Crystal & Space group & System & Theory & Result & lab value \\
\hline
ZrSnSSe3 & P3m1, #156 & 1 GPa & rVV10 & frequency of the lowest Γ-point optical mode (negative values denote imaginary frequencies) 26.44 cm^-1 & - \\
CaMgSeS & Amm2, #38 & - & DFT-r2SCAN & frequency of the lowest Γ-point optical mode (negative values denote imaginary frequencies) -112.2 cm^-1 & - \\
LaSc2Ga3 & P4/mmm, #123 & under biaxial strain of +1.6% in the (001) plane, other dimensions fixed & DFT-r2SCAN & frequency of the lowest Γ-point optical mode (negative values denote imaginary frequencies) 71.65 cm^-1 & - \\
MoPdNi2Ge2 & P4mm & -1% uniaxial strain along [001] & DFT-PBEsol & frequency of the lowest Γ-point optical mode (negative values denote imaginary frequencies) 99.89 cm^-1 & - \\
KNaSe6At2 & R3 & - & DFT-PBEsol & frequency of the lowest Γ-point optical mode (negative values denote imaginary frequencies) 11.72 cm^-1 & - \\
MgHfZn & I4mm, #107 & - & DFT-PBEsol & frequency of the lowest Γ-point optical mode (negative values denote imaginary frequencies) 137.5 cm^-1; phonon-limited in-plane resistivity ρab at room temperature 16.65 μΩ·cm; phonon contribution to the c-axis resistivity at room temperature 68.53 μΩ·cm; λ 0.338; mean free path of electrons at room temperature 6.304 nm & - \\
Sr3VPO8 & R3m & at 2.5 GPa & PBE0 & frequency of the lowest Γ-point optical mode (negative values denote imaginary frequencies) -63.80 cm^-1 & - \\
KNaS & P4/nmm, #129 & - & DFT-HSE06 & frequency of the lowest Γ-point optical mode (negative values denote imaginary frequencies) 85.46 cm^-1 & - \\
Na2Cu2HfTe4 & C2/m, #12 & - & DFT-PBEsol & frequency of the lowest Γ-point optical mode (negative values denote imaginary frequencies) 23.71 cm^-1 & - \\
LiTlI2 & Cmcm, #63 & - & DFT (LDA) & frequency of the lowest Γ-point optical mode (negative values denote imaginary frequencies) -32.91 cm^-1 & - \\
BaGeO3 & R-3, #148 & ε_biax = +0.5% in the (11-20) plane & DFT-r2SCAN & frequency of the lowest Γ-point optical mode (negative values denote imaginary frequencies) 91.46 cm^-1; relative permittivity εr (electronic contribution, averaged over directions) 3.845; direction-averaged n(0) 1.961 & unstrained BaGeO3 (hexagonal): refractive index 1.678 (at 589 nm, least principal value) \\
In3AlP2As2 & C2 & - & SevenNet-0 (machine-learned potential) & frequency of the lowest Γ-point optical mode (negative values denote imaginary frequencies) 69.27 cm^-1 & - \\
Rb2Li2ThO4 & C2/m, #12 & - & DFT-PBEsol & frequency of the lowest Γ-point optical mode (negative values denote imaginary frequencies) 52.43 cm^-1; relative permittivity εr (electronic contribution, averaged over directions) 3.327; direction-averaged n(0) 1.824 & - \\
HfSnSe2Te2 & C2/m & - & rVV10 & frequency of the lowest Γ-point optical mode (negative values denote imaginary frequencies) 19.38 cm^-1 & - \\
SrCaNI & P-6m2, #187 & - & DFT-PBEsol & frequency of the lowest Γ-point optical mode (negative values denote imaginary frequencies) 49.21 cm^-1; relative permittivity εr (electronic contribution, averaged over directions) 5.821; isotropic average of the lattice thermal conductivity tensor at room temperature 2.781 W/m·K; in-plane (⊥ c) lattice thermal conductivity at room temperature 3.200 W/m·K; c-axis component of the lattice thermal conductivity tensor at room temperature 1.945 W/m·K; isotopically pure lattice thermal conductivity κ_pure at room temperature, averaged over x, y and z 2.785 W/m·K & - \\
stannite-type Cu2HgSiTe4 & - & - & PET-OMat-S (machine-learned potential) & frequency of the lowest Γ-point optical mode (negative values denote imaginary frequencies) 33.32 cm^-1 & - \\
ZrInSb2 & Amm2, #38 & - & PET-OMat-S (machine-learned potential) & frequency of the lowest Γ-point optical mode (negative values denote imaginary frequencies) 50.75 cm^-1 & - \\
Mg6HgSe3Te4 & R3m, #160 & - & DFT-r2SCAN & frequency of the lowest Γ-point optical mode (negative values denote imaginary frequencies) 16.78 cm^-1 & - \\
CsRbK2CdAs2 & R3m, #160 & - & DFT-r2SCAN & frequency of the lowest Γ-point optical mode (negative values denote imaginary frequencies) 29.06 cm^-1 & - \\
CaSb2SnO6 & R3, #146 & - & DFT-PBEsol & frequency of the lowest Γ-point optical mode (negative values denote imaginary frequencies) 66.00 cm^-1; relative permittivity εr (electronic contribution, averaged over directions) 4.481; direction-averaged n(0) 2.117; optical anisotropy Δn (ne − no) -0.078 & - \\
CuBS2 & I-42d & +2.25% biaxial strain in the (100) plane, other dimensions held & DFT-r2SCAN & frequency of the lowest Γ-point optical mode (negative values denote imaginary frequencies) 99.30 cm^-1; relative permittivity εr (electronic contribution, averaged over directions) 7.724; direction-averaged n(0) 2.779 & - \\
HfZrNb2V4Ge4 & I4mm & - & PET-OMat-S (machine-learned potential) & frequency of the lowest Γ-point optical mode (negative values denote imaginary frequencies) 96.40 cm^-1 & - \\
K2TlAsCl6 & R3 & +1.6% biaxial strain in the (11-20) plane, other dimensions held & DFT-r2SCAN & frequency of the lowest Γ-point optical mode (negative values denote imaginary frequencies) 25.46 cm^-1 & - \\
CsHO & Cmc21 & -1.5% biaxial strain in the (001) plane & MACE-MPA-0 (machine-learned potential) & frequency of the lowest Γ-point optical mode (negative values denote imaginary frequencies) 49.77 cm^-1 & - \\